Computed values

| compound | symmetry | method | bulk modulus [GPa] |
|---|---|---|---|
| CaMg2Cu9 | P63/mmc | r2SCAN meta-GGA | 104 |